Within PBEsol, the (001) surface of cobalt chromium silicide (CoCrSi2) in P2_1, no. 4 (4.5 Å film) is found to have a mean NN distance of 2.311 Å, a film thickness (nucleus to nucleus) of 3.239 Å and a shortest interatomic distance of 2.292 Å.
Within PBE, ScTe2Sb3Se (11-20) in R3m, no. 160 (4.2 Å film) is found to have a mean NN distance of 2.734 Å, a film thickness (nucleus to nucleus) of 4.728 Å and a shortest interatomic distance of 2.618 Å.
The (110) surface of PdIn in Pm-3m (6.9 Å film) was studied in PBEsol, where its mean NN distance equals 2.760 Å, its film thickness (nucleus to nucleus) equals 4.859 Å and its shortest interatomic distance equals 2.698 Å.
Within PBEsol, Al4SiO8 (001) in C2/m, no. 12 (14.8 Å film) is found to have a mean NN distance of 1.769 Å, a film thickness (nucleus to nucleus) of 14.08 Å and a shortest interatomic distance of 1.724 Å.
The (100) surface of vanadium titanium germanide (VTiGe2) in Immm, no. 71 (3.6 Å film) was studied in PBE, where its mean NN distance equals 2.532 Å, its film thickness (nucleus to nucleus) equals 1.908 Å and its shortest interatomic distance equals 2.517 Å.
A (001) film of titanium ruthenium germanide (TiRuGe) (about 12 Å thick (on the ordered crystal's own axes), with Si for the outermost Ti) was studied in PBEsol, where its mean NN distance equals 2.544 Å, its out-of-plane distance between the outermost atoms equals 10.10 Å and its shortest interatomic distance between a substituted site and the remainder of the film equals 2.428 Å.
Within PBE, Ni2YB2C (100) in I4/mmm, no. 139 (5.3 Å film) is found to have a mean NN distance of 1.833 Å, a film thickness (nucleus to nucleus) of 3.740 Å and a shortest interatomic distance of 1.451 Å.
The (100) surface of tungsten chromium silicide (WCrSi4) in Cmmm, no. 65 (4.4 Å film) was studied in LDA (remark: doubtful), where its mean NN distance equals 2.420 Å, its film thickness (nucleus to nucleus) equals 2.375 Å and its shortest interatomic distance equals 2.397 Å.
A (110) film of Pd (about 8 Å thick, with Pt for the outermost Pd) was studied in PBE, where its mean NN distance equals 2.688 Å, its out-of-plane distance between the outermost atoms equals 6.730 Å and its shortest interatomic distance between a substituted site and the remainder of the film equals 2.687 Å.
FeSbAs (100) in Pmn2_1, no. 31 (6.1 Å film) was studied in PBE (remark: doubtful), where its mean NN distance equals 2.345 Å, its film thickness (nucleus to nucleus) equals 4.600 Å and its shortest interatomic distance equals 2.252 Å.
Within PBEsol, the (11-20) surface of WC-type NbN in P-6m2 (8.8 Å film) is found to have a mean NN distance of 2.141 Å, a film thickness (nucleus to nucleus) of 7.151 Å and a shortest interatomic distance of 2.043 Å.
Within PBEsol, B4N3P (010) in Cm, no. 8 (5.4 Å film) is found to have a mean NN distance of 1.485 Å, a film thickness (nucleus to nucleus) of 7.274 Å and a shortest interatomic distance of 1.413 Å.
A (100) film of ordered Hf0.5Ti0.5Si (about 7 Å thick (on the ordered crystal's own axes), with Ta for the outermost Ti) was studied in PBEsol, where its mean NN distance equals 2.484 Å, its out-of-plane distance between the outermost atoms equals 5.807 Å and its shortest interatomic distance between a substituted site and the remainder of the film equals 2.478 Å.
ordered Cs0.5Na1.5O (100) in C2/m, no. 12 (20.1 Å film) was studied in PBEsol, where its mean NN distance equals 2.367 Å, its film thickness (nucleus to nucleus) equals 18.03 Å and its shortest interatomic distance equals 2.254 Å.
intermetallic LiCuIn4 (100) in I422, no. 97 (6.7 Å film) was studied in PBE, where its mean NN distance equals 2.771 Å, its film thickness (nucleus to nucleus) equals 5.457 Å and its shortest interatomic distance equals 2.701 Å.
Within rev-vdW-DF2, a sheet of NiSnBr6 in R3 (1 layer) is found to have a mean NN distance of 2.554 Å, an out-of-plane distance between the outermost atoms of 2.990 Å and an a-axis lattice constant of 6.519 Å.